DFT results

We ran r2SCAN on Ba₁₀As₂Se₇(11-1) [P2₁/c] (remark: may be polar) and found that its surface energy is 0.45 J/m2.
We ran G0W0 from r2SCAN (with r2SCAN's spin-orbit coupling added) on La₄O₄SeS₂ [Amm2] and found that its calculated least direct gap by G0W0 with spin-orbit coupling is 3.68 eV and its calculated excess of the least direct gap over the band gap by G0W0 with spin-orbit coupling is 0.00 eV.
When Hf₂GeO₆ [C2/c] is calculated with PBE0, the calculated least direct gap is 6.48 eV, the density is 8.95 g/cm³ and the energy above competing phases is 36 meV/atom.
When Na₂Zr₇N₁₀ [C2/m] is calculated with r2SCAN, the density is 5.16 g/cm³, the energy above competing phases is 50 meV/atom and the cohesive energy is 6.35 eV/atom.
We ran r2SCAN+rVV10 on Mg8Ga11Sn8As27 [I-4m2] and found that its density is 4.78 g/cm³ and its cohesive energy is 3.30 eV/atom.
We ran HSE06 on beryllium telluride (BeTe) [P4₂/mnm] and found that its volume is 23.4 Å³/atom.
We ran r2SCAN on Al₈Si₃C₉(0001) [R-3] and found that its surface energy is 0.88 J/m2.
When ZnReSiO₂N₂ [Cm] is calculated with PBEsol, the shear modulus is 123 GPa and the Young's modulus is 319 GPa.
When TaVO₅ [Pnma] is calculated with r2SCAN, the shear modulus is 35 GPa and the Young's modulus is 86 GPa.
We ran r2SCAN on Zr₃CoSi₃ [C2/m] and found that its volume is 16.5 Å³/atom.
When HfTi3S6 [R-3] is calculated with r2SCAN+rVV10, the density is 4.69 g/cm³, the energy above competing phases is 27 meV/atom, the cohesive energy is 5.68 eV/atom and the states at Fermi level is 0.48 per eV per atom.
When Mg30HgZnSe31 [P4mm] is calculated with derived from HSE06, and from the study of doping limits (r2SCAN+rVV10, against HSE06's band edges), the span between the two doping limits is 0.60 eV.
When Zr₂Ni₅Rh(011) [Amm2] is calculated with r2SCAN, the surface energy is 2.27 J/m2.
We ran r2SCAN on lithium hexaboride (LiB₆) [Cmmm] and found that its energy of formation is -0.18 eV/atom.
When ZnIn₂SiN₄ [Pna2₁] is calculated with r2SCAN, the calculated least direct gap is 1.40 eV.
We ran r2SCAN+D4 on Nb₃Te₂Br₄ [C2/m] and found that its exfoliation energy is 12.6 meV/Å².